Q: What does DFT (PBEsol) give for Ag3FrS2 in P-3m1, no. 164?
A: The density is 5.464 g/cm³, the mean distance to the nearest neighbour is 2.580 Å, the lattice constant a is 5.836 Å, the lattice constant c is 6.292 Å and the mean distance from the Ag site to its 2 nearest neighbours is 2.359 Å.